Simulation summary

Within r2SCAN+rVV10, the reaction Ta-N + HCl → Ta-Cl + H-N of one molecule with one Ta-N bond in amorphous Ta3N5 (at one 1.92 Å bond picked for a low transition state, with the attacked Ta bonded to 5 N, and the leaving N to 3 Ta at angles of 104° and 141° to the bond, before the molecule comes) (remark: a learned potential made the glass) is found to have a QTAIM charge of the attacked Ta center of 2.53 e and a net atomic charge of the leaving N from Bader analysis of -1.51 e.

An O atom (bonded to 4 In; to 3 In without the defect; 2.53 Å from the defect) at an O vacancy with one H 4.1 Å away (charge +1; as H on metal; the missing O was bonded to 4 In; the metals nearest to the vacant site are In at 2.2 Å, In at 2.3 Å, In at 2.5 Å, In at 2.7 Å and Zn at 2.9 Å) in amorphous In-Zn oxide (In:Zn = 5:1) was studied in HSE06 on r2SCAN geometries (remark: such values missed their lab check; a learned potential made the glass), where its ¹⁷O quadrupolar coupling constant C_Q equals 3.23 MHz.

The (Mg(Si) + V(Si)) complex in 4H-SiC in P63mc, No. 186 (first defect on the hexagonal (h) and second on the cubic (k) Si site, net magnetic moment 2 μB when the charge is -2 and 3 μB when it is -3) was studied in HISS + one-dimensional multiphonon theory with HSE06 coupling (remark: the same atoms are lower as another defect; the spin is unsure; may be a broken-symmetry spin state; the pair isn't bound at some charges; other routes probably dominate; such values missed their lab check badly, and real capture can be far faster), where its σ_n(T = 300 K) for direct multiphonon capture of an electron at a defect of charge -2 equals 6.6e-24 cm².

the first transition state in the aqueous cleavage of the Hf-O bond of Hf(OH)F2-OHf(OH)3 (a cluster model of HfO2) by HCl (3 further explicit waters, etchant at 1 mol/L, its parts already together, a path on which the metal first binds the new group; at this point: Hf-Cl forms) was studied in ωB97M-V/SMD//B3LYP-D4, where its Hf–O(leaving group) Wiberg bond index equals 0.55, its IAO-derived charge of the hafnium center equals 1.88 e, its IAO atomic charge on the departing O atom equals -0.81 e and its Wiberg index for the partially formed Hf-Cl bond equals 0.14.

the reaction AlH3(N(CH3)3)* → AlH3* + N(CH3)3* on Al-terminated RuAl(100) precovered with 1.9 dmbd per nm² (1.61 nm² cell, dmbd: 2,3-dimethylbutadiene) was studied in RPBE//rev-vdW-DF2 (remark: only an estimate, as no saddle converged; the clean surface's cell may differ in width), where its difference in gas-referenced transition-state energy between the covered and clean surfaces (covered − clean) equals 0.26 eV.

Within r2SCAN ΔSCF on r2SCAN+rVV10 geometries, an F atom (in a molecule with no bond to the surface; bonded to Cl) of intact adsorbed ClF3 on dimerized Si(100) (2×1) fully covered by OH/H pairs, one per dimer, with the OH groups in line along one side of the row (surface concentration Γ = 0.85 nm⁻²) (remark: the surface is metastable, as it has a lower form; at best metastable, as a reacted form is lower; less sure, as electrons probably drifted into a level that the hole pulls down; a charge-transfer final state, so the main line may lie higher) is found to have a F 1s binding energy (referenced to the vacuum level of the adsorbate-free surface, calibrated to one measured line) of 689.09 eV.

An O atom (bonded to 4 In; 3.11 Å from the defect) at an O vacancy holding one H (charge -1; as H on metal; the missing O was bonded to 1 In and 2 Ga; nearest metals In at 1.7 Å, Ga at 1.9 Å, Ga at 2.4 Å, In at 3.2 Å and Ga at 3.4 Å) in In-Ga-O in the amorphous phase (In:Ga at. ratio 2:1) was studied in r2SCAN (remark: such values missed their lab check; a learned potential made the glass; it may ionize in a larger cell; metals trap two of the electrons, and in HSE06 such forms are almost never as stable as charge +1), where its ¹⁷O quadrupolar coupling constant C_Q equals -0.94 MHz and its η_Q equals 0.57.

Within (RPA+rSE)@PBEsol//r2SCAN+rVV10, the reaction HCl(g) → HCl(surface, split or whole) on SrO-terminated, hydroxylated and reconstructed tetragonal SrTiO3(001) surface with two-Sr-bridging OH and lattice OH, after uptake of 6.6 HCl per nm² (surface area of 1.21 nm² per cell) (remark: not checked against measurements; a rebuilt layer, which a real surface needn't reach; rSE may overbind here) is found to have an integral reaction energy at this coverage, averaged from zero coverage of -1.56 eV.

An N atom (in C10H24N3O3W; bonded to 2 C and W) of the adsorbed product of the step O-W(NtBu)2(NMe2)* + O3 → O-W(NtBu)2(NMeCH2-OOOH)* (earlier: W(NtBu)2(NMe2)2 binds at O-H and loses NMe2 as HNMe2) on low-cristobalite SiO2 (101) facet terminated by single silanols at 4.9/nm² (surface concentration Γ = 0.61 nm⁻²) was studied in r2SCAN+rVV10 (remark: the product may have lower forms), where its shortest N–C bond length equals 1.43 Å, its N-C bond length (max) equals 1.47 Å, its N–W bond length equals 1.96 Å and its height along the surface normal, measured from the adsorbate-free slab's topmost heavy atom equals 2.0 Å.

A surface O atom (bonded to H and Zn; accepting an H bond from N, accepting an H bond from O; 0.6 Å above the adsorbate-free surface's top heavy atom; one of 2 alike) beside intact adsorbed NH3 on ZnO(0001) (wurtzite, hydroxylated, 5.6 bridging OH/nm²) (surface concentration Γ = 0.92 nm⁻²) was studied in r2SCAN+rVV10 (remark: the slab has an unscreened polarization field; a bond of the surface opens), where its O–H bond length equals 0.96 Å, its O–Zn bond length equals 1.93 Å, its acceptor···H separation in the H bond accepted from O–H equals 1.98 Å and its acceptor···H separation in the H bond accepted from N–H equals 1.85 Å.

Within HSE06-D3(BJ)//r2SCAN+rVV10 with a ωB97M-V cluster correction, the etch step (*Ge)3GeBr + HBr(g) → (*Ge)2GeBr2 + *GeH (HBr breaking the Ge-Ge back bond) on H-covered Ge(111) with one adatom bound to each topmost Ge (simulation cell of 1.25 nm²) (remark: r2SCAN+rVV10 missed its lab check on barriers) is found to have an intrinsic activation barrier (referenced to the adsorbed reactants) of 2.15 eV, an E_TS (relative to separated reactants) of 1.92 eV and an activation energy of the reverse reaction of 1.46 eV.

Within r2SCAN molecular dynamics, one impact of a neutral 25 eV Ar atom on initially bare monoclinic HfO2(-111), after adding 10.7 HF per nm² (impacting along the normal, in-plane distances 1.26 Å from H (0.3 Å below the top) and 1.79 Å from F (0.2 Å below the top), at 0 K, when the force on the projectile peaks) (remark: the total energy wasn't well conserved; one trajectory, not a mean) is found to have a kinetic energy carried by the projectile of 9.26 eV.

Within r2SCAN+rVV10//rev-vdW-DF2, SiHBr(a) → SiH(a) + Br(a) on the Si-terminated (110) face of Mo5Si3 (remark: not checked against measurements) is found to have a reaction energy with each species adsorbed separately of -0.55 eV.

Within PBE0-D3(BJ)//ωB97X-D3(BJ), the gas-phase dissociation Cr(C2H4)(CO)4 → Cr(C2H4)(CO)3 + CO (remark: not checked against measurements) is found to have an energy required to break the bond at T = 0 K of 1.81 eV.

Within r2SCAN+rVV10, F on As's site in free-standing monolayer arsenene (buckled honeycomb) (remark: the same atoms are lower as another defect; such values missed their lab check) is found to have a (−1/0) level relative to the valence band maximum of 1.59 eV, a (−1/0) level's depth below the conduction band minimum of 0.33 eV and a (0/-1) charge transition level relative to the vacuum level of -4.08 eV.

V(O) in alpha-SnO (spin magnetic moments of 1 and 0 μB in charge states +1 and 0, respectively) was studied in HSE06 (remark: one charge is never the lowest (negative U)), where its (0/+1) level relative to the valence band maximum equals 0.21 eV and its (0/+1) level's depth below the conduction band minimum equals 0.46 eV.

C on In's site in InAlP2 in P-4m2 was studied in r2SCAN, where its no. of unpaired electrons for defect charge +1 equals 0.0, its no. of unpaired electrons for defect charge 0 equals 1, its no. of unpaired electrons for defect charge -1 equals 0.0 and its m_loc(C), q = 0, PAW-sphere projection equals 0.34 μ_B.

The (H(i) + H(i)) complex in ZnTe (charge 0, nearly D2d symmetry, local vibrational mode: the 3rd highest of 4, mainly a rattling of the whole H2 molecule) was studied in r2SCAN, where its proportion of the vibrational mode's kinetic energy carried by one atom of the defect's hydrogen pair equals 0.50, its E_kin(atom)/E_kin(mode) for the other of the two H atoms in the defect equals 0.49 and its angle of the mode eigenvector to a ⟨100⟩ axis at one of the defect's two hydrogen atoms equals 5 °.

The (Mg(Ga) + V(Ga)) complex in beta-Ga2O3 in C2/m, No. 12 (Ga sites: CN = 4 to O, d_avg = 1.84 Å, and CN = 4 to O, d_avg = 1.84 Å, M = 2 μB (q = +2), 1 μB (q = +1)) was studied in HSE06 (remark: the same atoms are lower as another defect; from an extrapolated curve; such values missed their lab check), where its E_rel (q = +2, from the q = +1 geometry) equals 1.22 eV and its S_HR in charge state +2, from the geometry of charge state +1 equals 30.

A Zn atom (bonded to 3 O; 3.02 Å from the defect) at an O vacancy (charge +2; the missing O was bonded to 2 Ga and 1 Zn; nearest metals Zn at 2.6 Å, Zn at 3.0 Å, Ga at 3.1 Å, Ga at 3.2 Å and Ga at 3.6 Å) in amorphous Ga-Zn oxide (Ga:Zn = 2:1) was studied in HSE06 on r2SCAN geometries (remark: such values missed their lab check; a learned potential made the glass), where its zinc-67 quadrupolar coupling C_Q equals 55.1 MHz.

Within r2SCAN on r2SCAN+rVV10 geometries, the reaction Sn-O + HF → Sn-F + H-O of one molecule with one Sn-O bond in ZnSnO3 (amorphous) (at a representative 2.08 Å Sn–O bond, with the attacked Sn coordinated by 6 O, and the leaving O by 2 Zn and 2 Sn at 100°, 102° and 129° to that bond) (remark: the same calculation in r2SCAN+rVV10 missed its lab check on reaction energies; a learned potential made the glass; other bonds change too; the search is unsure in glasses with a metal; the molecule falls apart with no barrier; the attacked bond doesn't fully break; includes a lasting rearrangement of the glass) is found to have a ΔE_r with respect to the isolated gas molecule and the empty glass host (exothermic if < 0) of -0.11 eV.

Within r2SCAN, an O atom (bonded to 2 Ga and 1 Zn; 3.69 Å from the defect) at interstitial H (charge -1; as H on metal; nearest metals Zn at 1.6 Å, Zn at 1.8 Å, Ga at 2.8 Å, Zn at 2.9 Å and Zn at 2.9 Å) in Ga-Zn-O in the amorphous phase (Ga:Zn at. ratio 1:1) (remark: such values missed their lab check; a learned potential made the glass; usually not the lowest form at this charge) is found to have a ¹⁷O quadrupolar coupling constant C_Q of 4.01 MHz and a η_Q of 0.60.

Within G0W0@ωB97X-D3(BJ)//ωB97X-D3(BJ), gaseous Co(MeCp)(chd) (name: (1,3-cyclohexadiene)(methylcyclopentadienyl)cobalt) (remark: not checked against measurements) is found to have an electron binding energy of occupied level 1, numbered downward from the highest with degenerate levels taken together of 7.1 eV, an electron binding energy of occupied level 2, numbered downward from the highest with degenerate levels taken together of 7.3 eV, an electron binding energy of occupied level 3, numbered downward from the highest with degenerate levels taken together of 7.7 eV, an electron binding energy of occupied level 4, numbered downward from the highest with degenerate levels taken together of 8.2 eV, an electron binding energy of occupied level 5, numbered downward from the highest with degenerate levels taken together of 8.3 eV and an electron binding energy of occupied level 6, numbered downward from the highest with degenerate levels taken together of 9.0 eV.

Within r2SCAN-D4/SMD//B3LYP-D4, the reaction of H3PO4 with Si(OSiH3)F2–OSiH3 (model compound for SiO2) that cleaves the Si–O linkage in aqueous solution (1 extra explicit H2O, 1 M etchant, associative mechanism) (remark: this method missed its lab check) is found to have a maximum Gibbs energy rise from the reactants or any minimum to a later transition state at 25 °C of 46.0 kJ mol⁻¹ and a log10 of the reaction rate per bond in 1/s from the Eyring equation at 25 °C with 1 M etchant of 4.7.